Simulation summary

| Formula | Space group | System | Method | Ionization potential (IP) [eV] |
|---|---|---|---|---|
| barium aluminum sulfide (BaAl2S4) | - | (100) film, about 8 Å thick (on the ordered crystal's own axes), with Se for the outermost S | PBEsol | 6.1 |
| I6 Pb5 S2 | No. 12 | sheet, 2 layers | HSE12s | 6.3 |
| As2 Ga3 In2 N3 (010) surface | No. 8 | 3.6 Å film | HISS | 6.1 |
| silver gallate (AgGaO2) | No. 33 | (010) facet, 10.6 Å film | EV93 | 5.3 |
| yttrium bismuth oxide (YBiO3) | No. 148 | (0001) facet, 19.7 Å film | LDA | 6.4 |
| Ge2 Mg1 O6 Sn1 (001) surface | No. 15 | 8.0 Å film | LDA | 6.3 |
| YSc2N3 | P4/nmm | (100) surface, 6.5 Å film | HSE06 | 3.7 |
| BiSF | P63mc | (11-20) surface, 4.0 Å film | r2SCAN+rVV10 | 5.9 |
| Au1 Rb1 S2 Se1 (110) surface | No. 15 | 10.9 Å film | LDA | 5.3 |
| Sn3Ge3S4Se8 | - | sheet | PBEsol | 5.8 |
| La2GeI2 | R-3m | sheet, 3 layers | HSE06 | 5.1 |
| Pb2STe | R3m | (11-20) surface, 6.4 Å film | HSE06 | 5.0 |